First-principles data

polar orthorhombic Hf₀.₅Zr₀.₅O₂ whose cation sites are 6.25% Gd and 3.12% Ce, with 1.56% of the O sites vacant to compensate (stress-free, one quasi-random Zr15Hf14Gd2CeO63 cell, lowest unconstrained path found for polarization reversal in 32 formula units) was studied in r²SCAN+rVV10 (remark: not checked against measurements), where its polarisation switching barrier equals 34.8 meV per formula unit.
CHCO(ads) → CH(ads) + CO(ads) on Rh(211) was studied in harmonic transition-state theory on rev-vdW-DF2 (remark: this method missed its lab check on barriers), where its base-10 logarithm of the forward reaction rate constant in s⁻¹ at 200 °C equals 7.1, its base-10 logarithm of the forward reaction rate constant in s⁻¹ at 300 °C equals 8.3, its base-10 logarithm of the forward reaction rate constant in s⁻¹ at 400 °C equals 9.1 and its log10(k_rev/s⁻¹) at 300 °C, per site at unit coverages equals -0.2.
A surface Ir atom (bonded to 9 Ir, and to C of the adsorbate; 1.1 Å below the adsorbate-free surface's top heavy atom) beside intact adsorbed CF on Ir(111) with one fcc-bound O atom per four top-layer Ir atoms (2×2 periodicity) (coverage 0.98 per nm²) was studied in RPBE ΔSCF on r²SCAN+rVV10 geometries (remark: its lab check passed, but had no case like this; at best metastable, as a reacted form is lower; a bond of the surface opens), where its Ir 4f7/2 binding energy (referenced to the Fermi level, calibrated to one measured line) equals 60.60 eV and its iridium 4f7/2 core-electron binding energy shift (ΔCEBE) from the same level in the substrate equals -0.20 eV.
Within HSE06, orthorhombic ZrO₂ (Pca21, No. 29) with 12.5% of its cations replaced by Y, one (001) cation plane being filled before the adjacent one is started, and 3.12% of its O sites left vacant to balance the charge (stress-free, Zr28Y4O62 cell, single domain, axis 1 the long one and 3 along the polarization as counted from fluorite) (remark: not checked against measurements; the polar phase is strongly distorted; functionals disagree widely) is found to have a piezoelectric modulus e33 of 0.42 C m⁻².
the reaction N2* → 2 N* on Si-terminated tetragonal MoSi2(112) precovered with 16.9 Si per nm² (1.24 nm² cell) was studied in RPBE//rev-vdW-DF2 (remark: the surface itself rearranges; the layer rearranges into a lower form than its reference; the layer has a lower arrangement that the search missed; counts from the reactant's rearranged layer), where its forward activation barrier from the adsorbed reactant equals 1.04 eV and its reverse reaction barrier with respect to separately adsorbed products equals 1.77 eV.
The reaction Hf* + F* + HNMe2(g) → Hf(NMe2)* + HF(g) at a top Hf atom (originally bonded to already come out onto the surface, 6.3 Å from its site, and has 6 F) on surface-fluorinated monoclinic HfO₂(1̄11) (F coverage: 18.3 atoms/nm²) (in a rebuilt form of the surface, 1.31 nm² cell) was studied in r²SCAN+rVV10 (remark: not checked against measurements; the surface has many rebuilt forms, and lower ones may exist; the surface is metastable, as it has a lower form), where its ligand uptake energy (negative = exothermic) equals 0.95 eV.
Within HSE06, C on Ge's site next to a vacancy of Ge in diamond-cubic Ge (Fd-3m) (net spin 1 μB at charge -1 and 2 μB at charge -2) (remark: the spin is unsure; depends on the cell's size) is found to have a mass-weighted structural difference ΔQ = (Σ m_i ΔR_i²)^½ between charge states -1 and -2 of 2.88 amu^½ Å and a largest atomic displacement between the -1 and -2 charge states of 0.13 angstrom.
Within r2SCAN, Cu replacing W at the (112)[11̄0] STGB in C11b WSi₂ (one solute atom per 0.82 nm²) (remark: not checked against measurements) is found to have a Rice-Wang change in work of separation per solute atom, solute left in its as-cleaved position (negative if embrittling) of -2.08 eV, a ΔW_sep (solute at its as-cleaved surface site) of -0.41 J/m² and an E(solute at its as-cleaved free-surface site) − E(solute substituted in bulk WSi₂) of -2.60 eV.
A Ru atom (bonded to 7 C) of gaseous tricarbonyl(1,3-cyclohexadiene)ruthenium (Ru(chd)(CO)3) (isolated molecule) was studied in PBEsol ΔSCF on r²SCAN+rVV10 geometries (remark: its lab check passed, but lacked some of these elements; its calibration, in a metal, may not carry over; less sure for a transition metal in a compound), where its Ru 3d5/2 XPS binding energy on the vacuum scale with single-line experimental calibration equals 287.23 eV.
cyclic surface species [CH(SiH)CHCHCHCH] on the Si termination of CoSi₂(111) was studied in RPBE//rev-vdW-DF2 (remark: the same calculation in rev-vdW-DF2 missed its lab check), where its formation energy w.r.t. SiH₄(g) + CH₄(g) + H₂(g) equals 6.33 eV.
Within LAK on r²SCAN geometries, a Ga atom (bonded to 4 O; 3.75 Å from the defect) at an O vacancy (charge +2; the missing O was bonded to 1 Ga and 2 Zn; nearest metals Ga at 2.0 Å, Ga at 3.0 Å, Zn at 3.0 Å, Zn at 3.0 Å and Ga at 3.1 Å) in a-InGaZnO₄ cooled at a rate of 270 × 10¹² K/s (remark: such values missed their lab check; a learned potential made the glass; includes a lasting rearrangement of the glass; the sign means little, as η is near 1) is found to have a ⁷¹Ga NMR quadrupolar coupling parameter C_Q of 13.8 MHz.
Within ωB97M-V//ωB97X-D3(BJ), the gas-phase dissociation Ta(NtBu)(NEt2)⁻ → Ta(NtBu)⁻ + NEt2 (remark: not checked against measurements) is found to have a reaction energy for dissociation at 0 K of 3.95 eV.
an adlayer of atomic F on Ni/Si-terminated NiSi(111) (1.16 nm² cell) was studied in rev-vdW-DF2, where its work function Φ at 7.8 nm⁻² equals 6.53 eV, its mean Bader partial charge summed over each adsorbate, at 7.8 adsorbates per square nanometer equals -0.84 e, its work function Φ at 10.4 nm⁻² equals 7.16 eV and its mean Bader partial charge summed over each adsorbate, at 10.4 adsorbates per square nanometer equals -0.83 e.
polar orthorhombic (Pca21) ZrO2 with uncompensated vacancies on 1.56% of the O sites (stress-free, Zr32O63 cell, single domain, axis 1 the long one and 3 along the polarization as counted from fluorite) was studied in r²SCAN+rVV10 (remark: not checked against measurements), where its elastic stiffness C44 equals 87 GPa, its elastic stiffness C55 equals 90 GPa and its elastic stiffness C66 equals 127 GPa.
Ba on W's site in 2H-WSe2 (P63/mmc) was studied in r²SCAN+rVV10 (remark: this charge state isn't settled), where its d_NN(Ba–Se) at q = 0 equals 2.82 angstrom and its off-center displacement of Ba (charge state 0) equals 0.36 angstrom.
the aqueous Ga(OH)F(H₂O)-OGa(OH)₂(H₂O) + H₃PO₄ reaction (Ga–O cleavage, Ga₂O₃ cluster model) (3 further explicit waters, etchant at 1 mol/L, an alternative to the lowest path found, a path on which the metal first binds the new group) was studied in r²SCAN-D4/SMD//B3LYP-D4 (remark: this method missed its lab check; the metal has fewer neighbors than in many solids, so may react far more easily than its film; the metal may hold too few waters; ωB97M-V's barriers on metals are below measured ones; forms with a further bridge, which can be much lower, were left out), where its Gibbs free energy barrier at 25 °C (largest rise from the reactants or any preceding minimum) equals 46.4 kJ mol⁻¹.
a free-standing (101) film of 8 cation layers cut from polar orthorhombic (Pca21) ZrO2 (polar axis c, in-plane lattice relaxed, with areas as cut, with 1 × (OH⁻ added on the positive face and H⁺ added on the negative face) per 37 Å² cell) was studied in PBEsol on r²SCAN+rVV10 geometries (remark: not checked against measurements; sensitive to the arrangement of H), where its vacuum level on the side the polarization points toward minus that on the opposite side equals -0.09 eV.
Within B2GP-PLYP-D3(BJ)//ωB97X-D3(BJ), the gas-phase dissociative ionization e⁻ + GeMe3(CF3) → GeMe2(CF3)⁺ + CH3 + 2 e⁻ (remark: not checked against measurements) is found to have a thermodynamic threshold (T = 0 K) of 10.68 eV.
Within r²SCAN+rVV10//rev-vdW-DF2, the step from cyclo[C(O)CH₂CHCHCHCH₂CH₂CH]* and O* (initial state) to cyclo[C(O)CH₂CHCHCHCHCH₂CH]* and OH* (final state) on the Cu(111) facet (remark: the same calculation in rev-vdW-DF2 missed its lab check) is found to have a reaction barrier referenced to the separately adsorbed reactants of 0.61 eV.
Within rev-vdW-DF2//r²SCAN+rVV10, the reaction GaCl3(g) + H* → GaCl2* + HCl(g) (exchange with a surface group; the molecule's Cl atom bonds to the surface group's H atom, and the rest of the molecule stays on the surface) at a surface Al atom on hydrogen-terminated AlN(0001) surface (H on three top atoms in four, 1.00 nm² cell) (remark: not checked against measurements) is found to have an E_a (relative to the adsorbed state) of 1.51 eV and a transition-state energy relative to the separated reactants of -0.42 eV.
Within r²SCAN+rVV10//rev-vdW-DF2, the reaction Ru(PhEt)* + O* → Ru(cyclo[C(CH2CH2)CHCHCHCHCH])* + OH* on Ru(10-15) (PhEt: ethylbenzene) (remark: the same calculation in rev-vdW-DF2 missed its lab check) is found to have a reaction barrier referenced to the separately adsorbed reactants of 1.93 eV.
Silicon atoms randomly occupying platinum lattice sites in PtSi (Pnma) (6.0 per 100 lattice sites, or 12% of the Pt sites) was studied in PBEsol (remark: the perfect host distorts too; many defects may have changed form on relaxing), where its crystallographic density D_x equals 11.1 g/cc and its volume change relative to the perfect crystal with the same number of lattice sites (uncertainty at least 0.5 percentage points) equals 1.4 %.
gaseous SiCl2(CH3)2 (10 Pa in 100 Pa of N2) was studied in unimolecular rate theory on r²SCAN-D4//PBE0-D3(BJ) (remark: the same calculation in ωB97M-V missed its lab check on main-group rates; faster routes may be missing), where its log10 k_uni (k_uni in s⁻¹, summed over all one-step decomposition channels) at 100 °C equals -29.2, its log10 k_uni (k_uni in s⁻¹, summed over all one-step decomposition channels) at 200 °C equals -20.0, its log10 k_uni (k_uni in s⁻¹, summed over all one-step decomposition channels) at 300 °C equals -13.7, its log10 k_uni (k_uni in s⁻¹, summed over all one-step decomposition channels) at 400 °C equals -9.0 and its temperature at which the total single-step unimolecular decomposition rate constant reaches 0.01 s⁻¹ equals 630 °C.
Within PBE0-D3(BJ)//ωB97X-D3(BJ), the gas-phase dissociative electron attachment e⁻ + SiF3(OSiH3) → SiF2(OSiH3) + F⁻ (remark: not checked against measurements) is found to have a thermodynamic threshold (T = 0 K) of 3.55 eV.